formula, space group, system, functional, remark, result
KGa(SeO3)2, "Pnma, orthorhombic", for T = 600 K, DFT-r2SCAN, -, median speed of heat-carrying phonons along the highest-κ direction 2.1 km s⁻¹; median relaxation time τ of the heat carriers in the direction of maximum thermal conductivity 1.7 ps
Nd2Zn6Ge3, "P-62m, hexagonal", -, r2SCAN + SOC, "The undoped crystal's own electrons and holes change the coefficient by 10 μV/K or more up to 10²⁰ per cm³ at 300 K, up to 10²¹ at 600 K and up to 10²¹ at 900 K, and the second set's often at heavier doping and lower temperature too. Those values, of which some even have their sign reversed, hang on the overlap, and on giving electrons and holes the same relaxation time. r2SCAN can close a real gap", equilibrium electron-hole pair density of the undoped crystal at 300 K 4.6e+20 cm^-3; equilibrium electron-hole pair density of the undoped crystal at 600 K 5.1e+20 cm^-3; equilibrium electron-hole pair density of the undoped crystal at 900 K 6e+20 cm^-3
AgCd2GaS4, Pmn21, at 300 K, DFT-r2SCAN, -, percentage ratio of third-order to harmonic forces under classical thermal sampling 23; 100 × τ_4ph⁻¹/τ_total⁻¹ for heat-carrying modes 25; wave-like tunneling share of κL in percent 6
RhSi3P2, "P1, triclinic", -, DFT-r2SCAN, without LO-TO splitting, top zone-centre optical mode 529 cm⁻¹
BiSeCl, Pnma, -, r2SCAN+rVV10, -, F_vib(50 K) 21 meV per atom; F_vib(100 K) 15 meV per atom; F_vib(200 K) -12 meV per atom; F_vib(298 K) -51 meV per atom; F_vib(600 K) -212 meV per atom; F_vib(1000 K) -487 meV per atom
K2LiInBi2, Ibam, -, r2SCAN+rVV10, without LO-TO splitting, top zone-centre optical mode 286 cm⁻¹
fergusonite ErNbO4, -, for T = 300 K, DFT-r2SCAN, -, "lattice component of thermal conductivity (κl) 5.1 W/m-K; isotopically pure κph 5.1 W/m-K; κph with boundary scattering for 100 nm grains 3.8 W/m-K; phonon thermal diffusivity Dph 2.0 mm²/s; isochoric heat capacity per unit volume 2.62 MJ/(m³ K); anharmonic linewidth/frequency (heat-capacity-weighted, %) 2.4"
AlVO4, "C2/m, monoclinic", -, DFT-r2SCAN, -, Raman shift Δν̃ of the most intense peak 981 cm⁻¹; area percentage of the strongest Raman peak 23; scattering efficiency of the most intense Raman band 1200 ×10⁻⁹ per cm per sr; Raman efficiency (total) 5400 ×10⁻⁹ per cm per sr; ⟨ε∞⟩ 4.71